Formula & Symmetry & Case & Method & Remark & Result \\
\hline
3C-SiC (F-43m) with N on 0.926% of the C sites (4.5×10²⁰ cm⁻³) & - & periodic array of neutral dopants, at the undoped r2SCAN lattice, no spin-orbit coupling & r2SCAN & not checked against measurements & VBM energy of the doped crystal relative to the pristine VBM, after alignment at the host cores -0.018 eV; unfolded spectral weight of the valence band maximum 98 %; N contribution to the valence band maximum 0.2 %; EC(doped) − EC(undoped) with the host cores aligned -0.027 eV; CBM spectral weight 99 %; proportion of the CBM wavefunction residing on N 0.5 % \\
amorphous oxide of In and Zn in the atomic ratio 1:3 & - & Zn atom (bonded to 4 O; 3.85 Å from the defect) at an O vacancy (charge +2; the missing O was bonded to 1 In and 3 Zn; nearest metals Zn at 2.0 Å, Zn at 2.3 Å, In at 2.6 Å, Zn at 2.7 Å and Zn at 3.3 Å) & r2SCAN & not checked against measurements; a learned potential made the glass; without the cell's charged background, about 0.2 eV higher per unit of positive charge; with the core hole its sign may differ & Zn 1s binding energy shift in the initial-state approximation, relative to the Zn mean in the pristine film -0.12 eV; initial-state contribution to the Zn 1s binding energy shift, referenced to the same atom with no defect present 0.03 eV \\
amorphous Al2O3 surface with OH at an areal density of 7.2 nm⁻² & - & surface Al atom (bonded to 3 O, and to N of the adsorbate; 0.7 Å below the adsorbate-free surface's top heavy atom) beside intact adsorbed NH, at a coverage of 0.90/nm² & PBEsol ΔSCF on r2SCAN+rVV10 geometries & one small patch, and a learned potential made the glass; the surface is metastable, as it has a lower form; at best metastable, as a reacted form is lower; a bond of the surface opens & ΔBE(Al 2p3/2) vs. the substrate peak 0.09 eV \\
LuRh3C & Pm-3m & r2SCAN structure & r2SCAN + Boltzmann transport with a constant mean free path & not checked against measurements & transverse Lorentz-force magnetoresistance Δρ/ρ (mean over three axes, B × MFP = 100 T nm) 1.3 %; transverse Lorentz-force magnetoresistance Δρ/ρ (mean over three axes, B × MFP = 1000 T nm) 72 %; longitudinal orbital MR (three-axis average, field × mean free path = 100 T nm) 0.16 %; longitudinal orbital MR (three-axis average, field × mean free path = 1000 T nm) 1.6 % \\
amorphous phase of In-Ga-Zn-O with 1:1:2 cation stoichiometry & - & O atom (bonded to 1 Ga and 2 Zn; 2.95 Å from the defect) at an O vacancy holding one H (charge -1; as H on metal; the missing O was bonded to 2 Ga and 1 Zn; nearest metals In at 1.8 Å, Zn at 2.1 Å, Ga at 2.7 Å, In at 3.0 Å and Ga at 3.1 Å) & LAK on r2SCAN geometries & such values missed their lab check; a learned potential made the glass; it may ionize in a larger cell; metals trap two of the electrons, and in HSE06 such forms are almost never as stable as charge +1 & ¹⁷O quadrupolar coupling constant C_Q 5.49 MHz \\
gas-phase reaction Zr(NHtBu)(NMe2)3 → Zr(NMe2)3 + NHtBu & - & - & ωB97M(2)//PBE0-D3(BJ) & not checked against measurements & bond-breaking enthalpy at 298 K 402.9 kJ/mol \\
bare amorphous InGaZnO4 substrate & - & surface Ga atom (bonded to 4 O, and to F of the adsorbate; 0.9 Å below the adsorbate-free surface's top heavy atom) beside reacted XeF2 (split into Xe (on Zn) and 2 × F (on Ga)), at a coverage of 0.86/nm² & PBEsol ΔSCF on r2SCAN+rVV10 geometries & its lab check passed, but had no case like this; one small patch, and a learned potential made the glass; other products may be lower & ΔBE(Ga 2p3/2) vs. the substrate peak 0.74 eV \\
copper & Fm-3m & relaxed shear on the (111) plane in the [11-2] direction at a fixed hydrostatic pressure of −2 GPa, stress and strain measured from equilibrium at that pressure & r2SCAN & - & separation of the neighboring copper atoms pulled apart most when sheared to 0% strain 2.537 Å; separation of the neighboring copper atoms pulled apart most when sheared to 1.4% strain 2.552 Å; separation of the neighboring copper atoms pulled apart most when sheared to 3.5% strain 2.574 Å; separation of the neighboring copper atoms pulled apart most when sheared to 7% strain 2.612 Å; separation of the neighboring copper atoms pulled apart most when sheared to 10.5% strain 2.651 Å; separation of the neighboring copper atoms pulled apart most when sheared to 11.4% strain 2.661 Å \\
clean Mo(110) surface & - & reaction MoOCl4 → MoOCl3* + Cl* at a full inhibitor layer of ethanol (bound by EtOH → C2H5O* + ½ H2; 5.9 per nm²), 1.54 nm² supercell, gas pressure 10 Pa & transition-state theory on r2SCAN+rVV10 & not checked against measurements; an upper limit; the inhibitors move aside, over an unknown barrier; with estimated vibrations & base-10 logarithm of the reactive sticking coefficient, 400 °C 0.0 \\
single gas-phase pair of neutral Rb and Cd atoms & - & lowest state identified, atoms colliding head-on, vs. initial relative kinetic energy & scalar-relativistic r2SCAN & not checked against measurements & minimum internuclear distance at a collision energy of 1000 eV 0.677 Å; minimum internuclear distance at a collision energy of 3000 eV 0.4771 Å \\
Si dangling bond (three O back bonds) near the interface of SiO2 with the polar faces of 4H-SiC & - & 4.6 Å into the amorphous SiO2 from interface 1, the Si face, (0001), of 4H-SiC against SiO2, total charge 0, reaction: Si• + HCl → Si-Cl + H & HSE06 & one path at one site in one model; a higher saddle may be missing; not checked against measurements & barrier for the forward reaction 0.42 eV; reverse barrier 0.62 eV \\
magnesium oxide & Fm-3m & oxygen divacancy, most stable configuration of each charge state & r2SCAN & the supercell may bias an open shell's anisotropy; not checked against measurements & P_min (q = +1, EF at VBM), lowest principal value of the elastic dipole tensor Pij (P > 0 for expansion) 4.0 eV; intermediate principal value of the elastic dipole tensor (positive = expansive) for charge state +1, Fermi level at the VBM 5.0 eV; largest eigenvalue of the defect force-dipole tensor at charge +1, with the Fermi level at the valence band edge (positive when the defect expands the lattice) 5.5 eV \\
hydroxylated ZrO2(-111) in the monoclinic phase, with 4.5 bridging OH/nm² & - & reaction O-H* + Ru(EtCp)2 → O-Ru(EtCp)* + EtCpH (Ru(EtCp)2 = bis(ethylcyclopentadienyl)ruthenium) at a full inhibitor layer of butanethiol (bound by BuSH + OH* → C4H9S* + H2O; 3.0 per nm²), less one molecule per cell,, 1.33 nm² supercell, gas pressure 10 Pa & transition-state theory on HSE06-D3(BJ)//r2SCAN+rVV10 & not checked against measurements; from a constrained structure, not a true saddle; other bonds change too; with estimated vibrations & log10 of the backward rate constant (s⁻¹) at 250 °C 11.7 \\
hexagonal close-packed zirconium & - & after r2SCAN structural relaxation & r2SCAN with spin–orbit coupling & - & vF (Fermi-surface average) 4.80 ×10⁵ m/s \\
the reaction CH3NHC* → CH3NC* + H* on Ru(0001) & - & - & optB88-vdW//rev-vdW-DF2 & not checked against measurements & energy change of the surface reaction, each species adsorbed on its own 0.16 eV \\
bare (100) face of Si0.5Ge0.5 reconstructed into a p(2×2) pattern of tilted dimers & - & one impact of a neutral 25 eV Ar atom, incidence: normal, impact parameters: 0.68 Å (Ge, 4.4 Å deep) and 1.25 Å (Si, 5.8 Å deep), slab temperature: 0 K, depth origin: topmost host atom, positive downward & r2SCAN molecular dynamics & one trajectory, not a mean & kinetic energy of the projectile at t = 1.2 fs 25.04 eV; kinetic energy of the projectile at t = 7.1 fs 25.00 eV; kinetic energy of the projectile at t = 13 fs 24.74 eV; kinetic energy of the projectile at t = 19 fs 23.90 eV; kinetic energy of the projectile at t = 25.1 fs 22.28 eV; kinetic energy of the projectile at t = 31.5 fs 20.53 eV \\
LaPdCd2 & Cmcm & r2SCAN structure, axes a < c < b & LAK & - & vF (Fermi-surface average) 5.38 ×10⁵ m/s \\
interstitial F in amorphous In-Ga-Zn oxide (In:Ga:Zn = 5:1:6) & - & at a site where it rests at charge -1 as a fluoride ion, with F bonded to Zn at 2.07 Å, Zn at 2.11 Å, In at 2.20 Å, Fermi level at the conduction band minimum, against ½F2 & r2SCAN & a learned potential made the glass; not checked against measurements; one site in one model & E^f (q = -1) -3.14 eV \\
the gas-phase dissociative ionization e⁻ + RuI2(CO)2 → RuI2(CO)⁺ + CO + 2 e⁻ & - & - & PBE0-D3(BJ)//ωB97X-D3(BJ) & not checked against measurements; a ground state's spin is unsure & thermodynamic energy threshold E_thr at 0 K 10.48 eV \\
quartz (silica) & P3221 & substitutional F impurity at the O site adjacent to a substitutional S impurity at the O site, charge -1, atom: S with 2 Si at 2.03 to 2.30 Å and 1 O at 2.62 Å, part of the defect & r2SCAN ΔSCF & such values missed their lab check, which had only other elements & S 2p XPS chemical shift vs. S on the O site (q = 0) -2.15 eV; S 2p BE shift due to initial-state effects, relative to the S-on-O defect at q = 0 -1.88 eV; final-state screening term in ΔEB(S 2p) relative to S_O(q = 0) -0.27 eV \\
amorphous In-Ga-Zn oxide (In:Ga:Zn = 1:4:1) & - & O atom (bonded to 1 In and 2 Ga; 3.11 Å from the defect) at interstitial H (charge -1; as a hydroxyl; nearest metals Ga at 2.4 Å, Ga at 2.4 Å, Ga at 2.4 Å, Ga at 2.5 Å and Ga at 2.8 Å) & r2SCAN & such values missed their lab check; a learned potential made the glass; it may ionize in a larger cell; metals trap two of the electrons, and in HSE06 such forms are almost never as stable as charge +1 & ¹⁷O quadrupolar coupling constant C_Q 5.35 MHz; electric field gradient asymmetry parameter 0.26 \\
Nb-doped InGaZnO4 (R3m, 25% of In sites substituted, 3.1×10²¹ cm⁻³) & - & crystal with Ga and Zn in separate layers, periodic array of neutral dopants, at the undoped r2SCAN lattice, site symmetry 3m, no spin-orbit coupling & HSE06 on r2SCAN geometries & not checked against measurements; another form is close in energy, and other methods may prefer it; its carriers are neither clearly free nor bound & mean energy of the minority-spin Nb d level in the conduction band (above the valence band edge) 5.90 eV; bottom of the minority-spin Nb d level in the conduction band (above the valence band edge) 5.77 eV; top of the minority-spin Nb d level in the conduction band (above the valence band edge) 6.07 eV; occupancy of the minority-spin Nb d level in the conduction band 0.0 %; share on Nb of the minority-spin Nb d level in the conduction band 55 % \\
GaAs (F-43m) at a substitutional Si doping level of 3.4×10²⁰ cm⁻³ (As-site dopant fraction x = 1.56%) & - & neutral dopants on a regular lattice, r2SCAN cell of the dopant-free crystal, SOC off & TASK on r2SCAN geometries & not checked against measurements & height of the valence-band maximum (VBM) above the Fermi energy 0.147 eV; E_CBM − EF 1.662 eV \\
gas-phase dissociative ionization e⁻ + Si(OMe)3(OAc) → Si(OMe)2(OAc)⁺ + OCH3 + 2 e⁻ & - & - & r2SCAN-D4//ωB97X-D3(BJ) & not checked against measurements & thermodynamic energy threshold E_thr at 0 K 10.30 eV \\
amorphous phase of In-Ga-Zn-O with 4:2:3 cation stoichiometry & - & O atom (bonded to 2 In, 1 Ga and 1 Zn at 1.88 to 2.21 Å), defect-free, melt-quenched sample 4 & HSE06 on r2SCAN geometries & such values missed their lab check; a learned potential made the glass & ¹⁷O quadrupolar coupling constant C_Q -1.68 MHz \\
initially bare bixbyite In2O3(111), after adsorbing 10.1 HCl per nm² & - & 1.78 nm² cell & r2SCAN+rVV10 & a rebuilt layer, which a real surface needn't reach & mean net atomic charge (Bader) of added Cl with 1 In neighbors -0.60 e; average Cl–In bond length of added Cl bonded to 1 In 2.381 Å \\
amorphous HfO2 with 6.7 OH per nm² & - & C atom (bonded to 3 H and C; one of 3 alike) of intact adsorbed AlEt3, coverage 0.84 per nm² & HSE06 ΔSCF on r2SCAN+rVV10 geometries & not checked against measurements; one small patch, and a learned potential made the glass & C 1s binding energy shift relative to C bonded to 3 H and C in gas-phase AlEt3 -1.62 eV \\
AlN(10-10), with one NH2 on each top Al and one H on each top N & - & gain peak (mostly the N-H stretch of hydrogen-bonded NH bonded to three Al) in the infrared difference spectrum (after less before, reacting groups only, field normal to the surface, 20 cm-1 line width) of the step N-H* + MoO2Cl2 → N-MoO2Cl* + HCl, 0.9 nm² cell & r2SCAN+rVV10 & not checked against measurements; the product may have lower forms & ΔIIR gained per cell (equal-height single line) 82 km/mol \\
an isolated pair of neutral C and Se atoms & - & lowest electronic state found, head-on collision, by centre-of-mass energy & scalar-relativistic PBE0 & not checked against measurements & minimum internuclear distance at a collision energy of 1 eV 1.276 Å; minimum internuclear distance at a collision energy of 3 eV 1.241 Å; minimum internuclear distance at a collision energy of 10 eV 1.151 Å; minimum internuclear distance at a collision energy of 30 eV 1.008 Å; minimum internuclear distance at a collision energy of 100 eV 0.788 Å; minimum internuclear distance at a collision energy of 300 eV 0.566 Å \\
gaseous TaCl3(OH) & - & name: trichloro(hydroxo)tantalum & ωB97X-D3(BJ) & - & zero-point energy 0.450 eV; lowest harmonic vibrational wavenumber 79 cm⁻¹; largest harmonic wavenumber 3938 cm⁻¹ \\
phosphorus–oxygen bond rupture in a cluster model of P2O5–SiO2 glass, PO(OH)2-OSi(OH)3, on reaction with the OH⁻ anion in aqueous media & - & reactants plus 3 explicit H2O, etchant conc. 1 M, direct non-adduct route & LC-ωPBE-D3(BJ)/SMD//B3LYP-D4 & this method missed its lab check; the change with temperature is unreliable & log10 of the per-bond transition state theory rate in s⁻¹ at 80 °C in 1 M etchant -7.5 \\
pristine NiSi(010) in the Pnma setting with b as the smallest lattice parameter & - & surface Ni atom (bonded to 4 Si, and to Cl and Mo of the adsorbate; 0.4 Å above the adsorbate-free surface's top heavy atom) beside intact adsorbed MoO2Cl2, at a coverage of 0.89/nm² & PBEsol ΔSCF on r2SCAN+rVV10 geometries & its lab check passed, but had no case like this; the thin slab distorts; the surface is metastable, as it has a lower form & ΔBE(Ni 2p3/2) vs. the substrate peak -0.79 eV \\